Calculated properties

DFT (PBE) gives Zr substituting for Y (site 2 of 2) in LaY2ScO6 (R3) (1 in 6) a unit-cell edge length a of 5.809 Å, a cell parameter along the c axis of 14.64 Å, a ⟨d_NN⟩ (dopant site, 6-fold coordination) of 2.178 Å and a ΔV_atom/V_atom of -1.415 %. DFT (PBEsol) predicts that a (11-20)-oriented surface of Y2GaInN4 (#166) (6.7-Å-thick slab) has an EA of 2.99 eV.